A surface O atom (bonded to 3 Zr, and to Zn of the adsorbate; 0.6 Å below the adsorbate-free surface's top heavy atom) beside intact adsorbed ZnEt2 on clean monoclinic ZrO2(-111) surface (adsorbed at a surface density of 0.75 × 10¹⁴ per cm²) was studied in r2SCAN+rVV10, where its shortest O–Zr bond length equals 2.14 Å, its longest O–Zr bond length equals 2.36 Å and its oxygen–zinc bond distance to the adsorbate equals 2.24 Å.